ScSbSe₂Te (R3m, no. 160), 2D form, N = 3 layers by DFT-LDA → cleavage energy 0.5 J/m²
Li4NF (I41/a), (001) surface, 4.9 Å film by HSE06 hybrid DFT → calculated band gap 1.5 eV
MgSiO3 (C2/m) by SevenNet-0 (machine-learned potential) → θ_D from the mean sound velocity 719.4 K; vs experimental value: MgSiO3 (enstatite, Pbca): Debye temperature = 731 K (298 K, from elastic constants, from room-temperature elastic moduli)
Bi₂Sb₂Se₂STe₃, 2D form by HSE06 hybrid DFT (remark: doubtful) → ionization potential 5.6 eV
Ta₂NbSnTe₄Se₄, 2D form by DFT (PBEsol) → average DOS within approximately ±0.4 eV of the Fermi level 0.518 states/eV per atom
hcp Cd (P63/mmc), Ag substituting for Cd, under +2% of biaxial strain in the (0001) plane, 6.25% Ag by optB88-vdW → average DOS within approximately ±0.4 eV of the Fermi level 0.326 states/eV per atom
ordered Al₀.₅Ga₀.₅As (P3m1, no. 156), (112̄0) slab, 4.0 Å thick by HSE06@PBE → ionization potential 6.1 eV
Ca2MgCdSi4O12 (C2) by DFT-LDA → mean bond length at the Mg site for 6-fold coordination 2.070 Å, mean bond length at the Cd site for 6-fold coordination 2.219 Å
SrPbTi₂O₆ (I4mm, no. 107), substitutional Ga impurity at the Pb site, 1 out of 4 by DFT (PBE) (remark: doubtful) → largest atomic spin magnetic moment 0.371 μB
AlBN₂ (P3m1, no. 156), (112̄0) slab, 10.0 Å thick by r2SCAN meta-GGA → average nearest-neighbor distance 1.596 Å, slab thickness d between the centres of the outermost atoms 8.850 Å, minimum interatomic distance 1.438 Å
alpha-quartz SiO2 (P3221), (0001) surface, 9.1 Å film by HSE06@PBE → ionization potential 9.7 eV; vs experimental value: SiO2 (amorphous): ionisation energy = 9.4 eV
SnGeSeTe (R3m, no. 160) by rev-vdW-DF2 (remark: without LO-TO splitting) → highest Γ-point phonon frequency 168 cm-1